Simulation summary

Q: What does DFT (PBEsol) give for the band of the antisymmetric deformation of CH3 bonded to Si (6 modes per cell) at the reacting site after the step SiMe3Cl → SiMe3* + Cl* on (-111)-oriented monoclinic HfO2 with a bare surface (slab model with a cell area of 1.3 nm²) (remark: such values missed their lab check in r2SCAN+rVV10; the product may have lower forms)?
A: The ω_harm (intensity-weighted mean) is 1392 cm-1.

Q: What does DFT (PBEsol) give for the band of the O-H stretch of weakly hydrogen-bonded OH bonded to two Al (one mode per cell) at the reacting site before the step O-MoCl4* + H2O → O-MoCl3(OH)* + HCl (earlier: MoCl5 binds at O-H and loses Cl as HCl) on hydroxylated α-Al2O3(0001), with 15.3 bridging OH per nm² (1.4 nm² cell) (remark: such values missed their lab check in r2SCAN+rVV10)?
A: The ν̃_harm is 3567 cm-1.

Q: What does r2SCAN+rVV10 give for the band of the Si-H stretch of SiH bonded to three Si (one mode per cell) at the reacting site after the step SnH4(g) → SnH3* + H* (at neighbouring atoms of two dimers in one row (bare Si and bare Ge)) on clean Si(001)-(2×1) surface (slab model with a cell area of 2.4 nm²) (remark: the product may have lower forms)?
A: The ν̃_harm is 2166 cm-1, the anharmonic wavenumber estimated from a Morse potential is 2085 cm-1 and the ν̃_harm with H replaced by ²H is 1558 cm-1.

Q: What does r2SCAN+rVV10 give for the band of the symmetric Ru-C stretch of CH bonded to two C and Ru (mixed with the skeletal bend at CH bonded to two C and Ru; one mode per cell) at the reacting site before the step C5H5* → C5H4* + H* (earlier: Cp is adsorbed alone) on adsorbate-free Ru(0001) (slab model with a cell area of 1.0 nm²) (remark: such values missed their lab check in r2SCAN+rVV10)?
A: The ν̃_harm is 309 cm-1 and the ν̃_harm with H replaced by ²H is 304 cm-1.

Task: estimate the r2SCAN meta-GGA result for a titanium-for-hafnium substitution next to an interstitial hydrogen atom (Ti_Hf–H_i) in HfZrO4 (HZO) in #7 (polar orthorhombic phase, Hf and Zr in alternate (001) planes, charge 0, C1 symmetry, local vibrational mode: the 2nd highest of 3, a bend or wag of H across its bond to O).
Answer: ν_harm 898 cm-1 and harmonic vibrational frequency with ¹⁸O substituted for ¹⁶O at an O site 0.97 Å from the defect H atom 897 cm-1

Q: What does DFT (PBEsol) give for the band of the Si-O stretch of OH bonded to Ru and Si (one mode per cell) at the reacting site after the step O-Ru(EtCp)* + N2H4 → O-Ru(NHNH2)* + EtCpH (earlier: Ru(EtCp)(dmpd) binds at O-H and loses dmpd as Hdmpd; dmpd = 2,4-dimethylpentadienyl) on α-cristobalite SiO2(101) surface with 4.9 single silanol groups per nm² (slab model with a cell area of 1.6 nm²) (remark: such values missed their lab check in r2SCAN+rVV10; the product may have lower forms)?
A: The ν̃_harm is 839 cm-1.

Task: estimate the rev-vdW-DF2 result for the band of the scissor of SH2 bonded to Zn (3 modes per cell) at the reacting site after the step S-H* + MoO2Cl2 → S-MoO2Cl* + HCl on (110) face of zinc-blende ZnS covered with one H2S per outermost zinc atom, with one in three molecules dissociated into SH and H (slab model with a cell area of 1.2 nm²) (remark: the product may have lower forms).
Answer: ω_harm (intensity-weighted mean) 1122 cm-1

Q: What does r2SCAN+rVV10 give for a gain peak (mostly the wag of NH2 bonded to two Si) in the infrared difference spectrum (after less before, reacting groups only, field normal to the surface, 20 cm-1 line width) of the step N-H* + MoCl5 → N-MoCl4* + HCl on β-Si3N4(0001) surface terminated with 6.0 NH2 and 6.0 NH per nm² (slab model with a cell area of 1.5 nm²) (remark: such values missed their lab check in r2SCAN+rVV10; other bonds also changed, which the equation doesn't show; the product may have lower forms)?
A: The ν̃_harm is 1255 cm-1.

Q: What does HSE06 at r2SCAN's lattice give for B on C's site next to Cl on C's site in 4H-SiC in P63mc (4H polytype, charge -1, C1 symmetry, local vibrational mode: the only one, mainly a stretch of Si-B) (remark: may lie within the host's longitudinal optical band)?
A: The ν_harm is 979 cm-1.

Q: What does rev-vdW-DF2 give for the band of the symmetric Mo-N stretch of NH bonded to C and two Mo (mixed with the skeletal bend at C bonded to two C, Mo and N; one mode per cell) at the reacting site after the step aniline → NHPh* + H* (aniline dissociates at a bond to H) on bare Mo(110) (1.1 nm² cell) (remark: such values missed their lab check in r2SCAN+rVV10; the product may have lower forms)?
A: The ν̃_harm is 394 cm-1.

Q: What does r2SCAN+rVV10 give for the band of the torsion of OH bonded to Sn (one mode per cell) at the reacting site after the step O-SnMe3* + H2O → O-SnMe2(OH)* + CH4 (earlier: SnMe4 binds at O-H and loses Me as CH4) on a-InGaZnO4 terminated by OH at an areal density of 6.9 nm⁻² (slab model with a cell area of 1.2 nm²) (remark: such values missed their lab check in r2SCAN+rVV10; one small patch, and a learned potential made the glass; the product may have lower forms; less sure, as it couples to atoms that were held)?
A: The ν̃_harm is 716 cm-1 and the ν̃_harm with H replaced by ²H is 517 cm-1.

Task: estimate the r2SCAN+rVV10 result for the band of the W-Cl stretch of Cl bonded to W (one mode per cell) at the reacting site after the step WCl5 → WCl4* + Cl* on adsorbate-free Ir(111) (slab model with a cell area of 1.0 nm²) (remark: such values missed their lab check in r2SCAN+rVV10; the product may have lower forms).
Answer: ν̃_harm 371 cm-1

Task: estimate the r2SCAN meta-GGA result for Hf on La's site next to interstitial H in hexagonal La2O3 in P-3m1 (charge +2, C1 symmetry, local vibrational mode: the 3rd highest of 3 found about its light atoms, a bend or wag of H across its bond to O).
Answer: ν_harm 913 cm-1

Q: What does PBEsol at r2SCAN's lattice give for a nitrogen-for-phosphorus substitution next to a sulfur-for-phosphorus substitution (N_P–S_P) in zinc blende indium phosphide in #216 (charge +1, Cs symmetry, local vibrational mode: the highest of 3, mainly a stretch of In-N)?
A: The vibrational wavenumber in the harmonic approximation using a cell with 64 sites and a single k point is 449 cm-1.

Q: What does HSE06 hybrid DFT give for a nitrogen-for-sulfur substitution next to a vacant sulfur site (N_S–Va_S) in molybdenite (molybdenum disulphide) in #194 (2H polytype, at the measured lattice, charge 0, Cs but nearly C3v symmetry, local vibrational mode: the 3rd highest of 3) (remark: may lie within the host's longitudinal optical band)?
A: The ν_harm is 502 cm-1.

Q: What does PBEsol at r2SCAN's lattice give for a zirconium-for-aluminum substitution next to a nitrogen self-interstitial (Zr_Al–N_i) in wurtzite aluminum nitride (charge -2, Cs symmetry, local vibrational mode: the highest of 3)?
A: The vibrational wavenumber in the harmonic approximation using a cell with 72 sites and a single k point is 1043 cm-1.

Q: What does RPBE at r2SCAN's lattice give for Al on Si's site next to a vacancy of O in Si2N2O in Cmc21 (charge -1, C1 symmetry, local vibrational mode: the 2nd highest of 2, mostly of atoms other than the defect's Al, in a phonon gap) (remark: its lab check passed, but had no case like this)?
A: The ν_harm is 839 cm-1.

Task: estimate the r2SCAN meta-GGA result for a nitrogen self-interstitial next to a nitrogen self-interstitial (N_i–N_i) in wurtzite gallium nitride (charge 0, C1 symmetry, local vibrational mode: the 4th highest of 7 found about its light atoms, in a phonon gap) (remark: its lab check passed, but had no case like this).
Answer: ν_harm 459 cm-1, harmonic vibrational wavenumber after double ¹⁴N → ¹⁵N substitution of the defect's two N atoms 455 cm-1 and ω_harm (¹⁴N → ¹⁵N at a nearby N site) 453 cm-1